Calculated properties

Formula & Case & Method & Remark & ΔE$_{B}$(Hf 4f7/2) relative to the substrate line [eV] \\
\hline
hydroxylated m-HfO$_{2}$($\bar{1}$11) with 2.3 terminal OH, 2.3 bridging OH and 2.3 H$_{2}$O per nm² & surface Hf atom (bonded to 6 O, and to N of the adsorbate; 1.9 Å below the adsorbate-free surface's top heavy atom) beside intact adsorbed pyridine, at a coverage of 0.76/nm² & PBEsol ΔSCF on r2SCAN+rVV10 geometries & its lab check passed, but had no case like this; less sure for a transition metal in a compound & 0.21 \\